First-principles data

amorphous oxide with a metal composition of In:Ga:Zn = 2:3:1, 24 In atoms, pristine structure from quench run 8
functional: LAK on r²SCAN geometries
remark: such values missed their lab check, which had only other elements; a learned potential made the glass
mean abs(C_Q) of In-115 over all sites: 200 MHz
site-averaged magnitude of the ¹¹⁵In NMR quadrupolar coupling C_Q (10 sites with 5 O in the first coordination shell): 223 MHz
site-averaged magnitude of the ¹¹⁵In NMR quadrupolar coupling C_Q (13 sites with 6 O in the first coordination shell): 186 MHz